First-principles data

Q: What does PBEsol give for the (101̄0) AuCuSn₂ surface [P3̄m1] (film thickness 14.7 Å)?
A: The surface energy per unit area is 0.82 J/m².

Q: What does MACE-MPA-0 (machine-learned potential) give for Ba₂TiNbO₆ [Fm3̄m]?
A: The ΔE_f is -3.09 eV per atom.

Q: What does PBEsol give for the (101̄0) cinnabar-type HgSe surface (film thickness 6.1 Å)?
A: The E_vac − E_CBM is 4.56 eV.

Task: estimate the AM05 result for Ge₃C [P3m1].
Answer: DOS within ~0.4 eV of E_F 0.148 states/eV per atom